DFT results

GaEt3 adsorbed on amorphous SiO2 with 4.1 Si-CH3 per nm², intact molecule, surface coverage 0.69 nm^-2
functional: r2SCAN+rVV10
remark: one small patch, and a learned potential made the glass
net charge of the adsorbed species by Bader partitioning: -0.01 e
E_vac(after adsorption) − E_vac(before adsorption): 0.34 eV